We ran r²SCAN, quasi-harmonic to first order on zinc-blende BeS in F-43m and found that its r2SCAN-calculated average linear thermal expansivity at T = 300 K is 6.6 ppm/K, its average linear thermal expansion coefficient from 300 to 1000 K calculated with r2SCAN is 8.9 ppm/K, its average Grüneisen parameter at 300 K (r2SCAN) is 0.91 and its (∂P/∂T)_V at 300 K (r2SCAN) is 1.88 MPa/K.

When Zr6NiSb2 in P-62m is calculated with r²SCAN, quasi-harmonic to first order, the r2SCAN-calculated average linear thermal expansivity at T = 300 K is 8.1 ppm/K, the average linear thermal expansion coefficient from 300 to 1000 K calculated with r2SCAN is 8.5 ppm/K, the average Grüneisen parameter at 300 K (r2SCAN) is 1.54 and the (∂P/∂T)_V at 300 K (r2SCAN) is 2.90 MPa/K.

When Ge₂SiO₆ in Ibam, #72 is calculated with r²SCAN, quasi-harmonic to first order, the r2SCAN-calculated average linear thermal expansivity at T = 300 K is 1.0 ppm/K, the average linear thermal expansion coefficient from 300 to 1000 K calculated with r2SCAN is 2.6 ppm/K, the average Grüneisen parameter at 300 K (r2SCAN) is 0.05 and the (∂P/∂T)_V at 300 K (r2SCAN) is 0.09 MPa/K.

We ran r²SCAN, quasi-harmonic to first order on ScTi₃N₄ in R3̄m, #166 and found that its r2SCAN-calculated average linear thermal expansivity at T = 300 K is 7.3 ppm/K, its average linear thermal expansion coefficient from 300 to 1000 K calculated with r2SCAN is 8.9 ppm/K, its average Grüneisen parameter at 300 K (r2SCAN) is 1.87 and its (∂P/∂T)_V at 300 K (r2SCAN) is 5.84 MPa/K.

We ran r²SCAN+rVV10, quasi-harmonic to first order on Lu₂MgS₄ thiospinel and found that its r2SCAN-calculated average linear thermal expansivity at T = 300 K is 6.6 ppm/K, its average linear thermal expansion coefficient from 300 to 1000 K calculated with r2SCAN is 7.2 ppm/K, its average Grüneisen parameter at 300 K (r2SCAN) is 0.87 and its (∂P/∂T)_V at 300 K (r2SCAN) is 1.41 MPa/K.

When Cu₂CdSiSe₄ in Pmn2₁, #31 is calculated with r²SCAN+rVV10, quasi-harmonic to first order, the r2SCAN-calculated average linear thermal expansivity at T = 300 K is 9.1 ppm/K, the average linear thermal expansion coefficient from 300 to 1000 K calculated with r2SCAN is 9.7 ppm/K, the average Grüneisen parameter at 300 K (r2SCAN) is 1.07 and the (∂P/∂T)_V at 300 K (r2SCAN) is 1.87 MPa/K.

When HfGe₂ (hafnium digermanide) in Cmcm, #63 is calculated with r²SCAN, quasi-harmonic to first order, the r2SCAN-calculated average linear thermal expansivity at T = 300 K is 10.4 ppm/K, the average linear thermal expansion coefficient from 300 to 1000 K calculated with r2SCAN is 10.8 ppm/K, the average Grüneisen parameter at 300 K (r2SCAN) is 1.65 and the (∂P/∂T)_V at 300 K (r2SCAN) is 3.66 MPa/K.

We ran r²SCAN+rVV10, quasi-harmonic to first order on HgGaSbTe in R3m, #160 and found that its r2SCAN-calculated average linear thermal expansivity at T = 300 K is 5.8 ppm/K, its average linear thermal expansion coefficient from 300 to 1000 K calculated with r2SCAN is 6.2 ppm/K, its average Grüneisen parameter at 300 K (r2SCAN) is 0.66 and its (∂P/∂T)_V at 300 K (r2SCAN) is 0.84 MPa/K.

When Ca₆SnO₈ in Fm3̄m, #225 is calculated with r²SCAN, quasi-harmonic to first order, the r2SCAN-calculated average linear thermal expansivity at T = 300 K is 10.7 ppm/K, the average linear thermal expansion coefficient from 300 to 1000 K calculated with r2SCAN is 12.1 ppm/K, the average Grüneisen parameter at 300 K (r2SCAN) is 1.43 and the (∂P/∂T)_V at 300 K (r2SCAN) is 3.37 MPa/K.

We ran r²SCAN+rVV10, quasi-harmonic to first order on Ba₃In₂O₆ in I4/mmm, #139 and found that its r2SCAN-calculated average linear thermal expansivity at T = 300 K is 11.8 ppm/K, its average linear thermal expansion coefficient from 300 to 1000 K calculated with r2SCAN is 12.8 ppm/K, its average Grüneisen parameter at 300 K (r2SCAN) is 1.72 and its (∂P/∂T)_V at 300 K (r2SCAN) is 3.59 MPa/K.

When Ru2Rh in Cmcm is calculated with r²SCAN, quasi-harmonic to first order, the r2SCAN-calculated average linear thermal expansivity at T = 300 K is 6.8 ppm/K, the average linear thermal expansion coefficient from 300 to 1000 K calculated with r2SCAN is 7.3 ppm/K, the average Grüneisen parameter at 300 K (r2SCAN) is 2.18 and the (∂P/∂T)_V at 300 K (r2SCAN) is 6.34 MPa/K.

When Zr₂AlSi in Amm2, #38 is calculated with r²SCAN, quasi-harmonic to first order, the r2SCAN-calculated average linear thermal expansivity at T = 300 K is 7.3 ppm/K, the average linear thermal expansion coefficient from 300 to 1000 K calculated with r2SCAN is 8.0 ppm/K, the average Grüneisen parameter at 300 K (r2SCAN) is 1.39, the (∂P/∂T)_V at 300 K (r2SCAN) is 2.75 MPa/K, the axial thermal expansivity along a at T = 300 K from r²SCAN is 6.4 ppm/K and the r2SCAN b-axis CTE at 300 K is 7.2 ppm/K.